According to r2SCAN, neutral Ga on the In site (site 1 of 2) in ordered In0.25Ga0.75Se0.875S0.125 [P3m1] (supercell size: 48 atoms) has a theoretical largest energy gap near the Fermi level of 1.161 eV and a theoretical energy gap between occupied and unoccupied states of 1.161 eV.

According to PBEsol, Nb4Ga2AlScO16 [P1] has a volume per atom of 10.7 A^3/atom.

According to r2SCAN, a neutral Ba vacancy (site 1 of 2) in ZrSc2Ba3O9 [P-3m1] (supercell size: 30 atoms) has an average outward displacement of the defect's nearest neighbors of 0.054 Å and a maximum change in position of a host atom of 0.119 Å.

At the r2SCAN level, a neutral O vacancy (site 3 of 3) in PdSrPO5 [C2/c] (relative to the pure elements, supercell of 32 atoms) shows a formation enthalpy of 3.66 eV.

According to PBEsol, neutral Cu at an interstitial site in ZrBa2GeO6 [Fm-3m] (relative to the pure elements, supercell of 40 atoms) has a formation enthalpy of 6.68 eV.

At the r2SCAN level, Ru substituting for Fe in CsCl-type AlFe (substituted fraction x = 1/16) (remark: doubtful) shows a unit cell dimension a of 2.923 Å and a ΔV/V (per-atom volumes) of 7.749 %.

At the PET-MAD-S 1.6+D3(BJ) (machine-learned potential) level, ordered Bi2Se1.25S0.25Te1.5 [Pm] shows a formation energy of -0.39 eV per atom.

At the BEEF-vdW level, Zn7AlCd4S12 [Cm] (dopants on nearby sites) (remark: doubtful: it includes the strain energy of another functional's geometry) shows a pair interaction energy E_int (negative values indicate attraction) of 0.259 eV.

At the r2SCAN level, Sn4Zn2Sr3 [C2/m] shows a density of electronic states g(E) within roughly 0.2 eV on either side of the Fermi level of 0.218 states/eV per atom.

At the PET-OMAD-S (machine-learned potential) level, SnGa2Ca [Pnma] shows a Hill-averaged shear modulus GH of 20.10 GPa, a modulus of elasticity (Hill average) of 51.69 GPa, a Voigt-Reuss-Hill Poisson ratio ν_VRH of 0.286, a longitudinal wave velocity of the polycrystalline aggregate of 3.521 km/s, a S-wave velocity of the polycrystalline material of 1.928 km/s and a θD from the mean sound velocity of 225.4 K.

At the DD-r²SCANH level, P substituting for Sb in Fr3K2AgSb2 [R-3m] (1 in 8) shows a theoretical largest energy gap near the Fermi level of 1.632 eV and a theoretical energy gap between occupied and unoccupied states of 1.632 eV.

According to HSE06, the (10-11) surface of Ti6ZrSb6 [P6/mmm] (12.9 Å thick film) has an electron work function of 4.05 eV.

At the r2SCAN level, the (110) surface of Au3V [P4/nmm] (8.8 Å thick film) (remark: doubtful: the cell isn't fully relaxed) shows a total magnetic moment per atom of 0.37 Bohr magnetons per atom.

According to HSE06, Sc8CS4 [R-3m] has a density of electronic states g(E) within roughly 0.4 eV on either side of the Fermi level of 0.416 states/eV per atom.

According to HISS+SOC, the (100) surface of AgZnAsO4 [I-4] (7.5 Å film) has a CBM depth below vacuum of 4.61 eV.

According to r²SCAN-L, the (010) surface of Ti3C2N [Immm] (8.5 Å thick film) (remark: doubtful: it includes the strain energy of another functional's geometry) has a surface energy γ of 1.57 J/m².

According to LDA, RuSbP [Pmn21] (remark: doubtful: it includes the strain energy of another functional's geometry) has a formation energy of -0.43 eV per atom.

At the PBEsol level, RuCs2F2I4 [I4/mmm] shows a theoretical band-gap energy of 0.33 eV.

At the LDA level, Pd substituting for Pt in Pt2YB [P3212] (substituted fraction x = 1/18) (remark: doubtful: it includes the strain energy of another functional's geometry) shows a substitutional energy of 0.48 eV.

At the PBEsol level, the (100) surface of ordered GaAs0.4Sb0.6 [I-4m2] (6.3 Å thick film) shows a surface energy γ of 0.61 J/m².

At the HSE06 level, Cs substituting for Ba (14-fold site) in Bi3Ba5 [P63/mcm] (substituted fraction x = 1/20) (remark: doubtful: it includes the strain energy of another functional's geometry) shows a substitutional energy of 0.83 eV.

At the PBEsol level, La2FeGe4 [Amm2] shows a longitudinal wave velocity of the polycrystalline aggregate of 4.503 km/s, a S-wave velocity of the polycrystalline material of 2.615 km/s and a θD from the mean sound velocity of 312.0 K.

At the HSE06 level, a neutral Sc vacancy (site 2 of 2) in In3Sc4N7 [Immm] (relative to the pure elements, supercell of 28 atoms) (remark: doubtful: it includes the strain energy of another functional's geometry) shows a formation enthalpy of 10.37 eV.

At the HSE06 level, Hf5TiTe6 [P-62m] shows a theoretical band-gap energy of 0.00 eV.